First-principles data

With RPA@r2SCAN, we obtain for rhombohedral platinum (R-3m) (remark: doubtful: it includes the strain energy of another functional's geometry) an E − E_fcc of 83.39 meV/atom. Calculations on Mo2IrCo5 (Amm2) (+0.75% shear strain between [010] and [100]) with PBEsol+DMFT yield a largest lasting magnetic moment of any d shell in the paramagnetic regime of 0.373 μ_B, a max. instantaneous d moment of 1.773 μ_B and a quasi-particle mass in units of the bare band mass of 1.563. Calculations on orthorhombic PdAg5 (Cmmm) with PET-OMat-S (machine-learned potential) yield a ΔH_f of -0.05 eV atom⁻¹. Calculations on triclinic CsH5P2O8 (P-1) ((100) biaxial strain, ε = +1.5%) with hybrid DFT (HSE06) yield a theoretical energy band gap of 7.63 eV. Calculations on trigonal Mo3Se4Te2 (P3m1) (under an applied pressure of 2 GPa) with optB86b-vdW yield a theoretical energy band gap of 0.46 eV. With SevenNet-l3i5 (machine-learned potential), we obtain for monoclinic Nb2WMo6 (C2/m) (remark: without LO-TO splitting) a highest-frequency Γ mode without LO–TO splitting of 229 cm-1. With DFT (r2SCAN), we obtain for rhombohedral CsPtF6 (R-3m) a density of states N(E) averaged over approximately E_F ± 0.2 eV of 1.666 states/eV per atom. With HSE06+D3, we obtain for C22H16N2 (P21/c) (at 1 GPa) a theoretical energy band gap of 2.62 eV. With DFT (r2SCAN), we obtain for tetragonal YGaSnSi (P4/mmm) a mean atomic volume of 21.1 Å3/atom. With MACE-MPA-0 (machine-learned potential), we obtain for Rb4SiO4 (P-1) (-1% uniaxial strain along [100]) a strain energy per atom of 0.303 meV/atom and a uniaxial stress (tension positive) of -0.461 GPa. With DFT (r2SCAN), we obtain for RbLiHfF6 (P312) a mean atomic volume of 16.8 Å3/atom. Calculations on Y2Pd5PtSi (Cm) with DFT (r2SCAN) yield a mean atomic volume of 17.5 Å3/atom.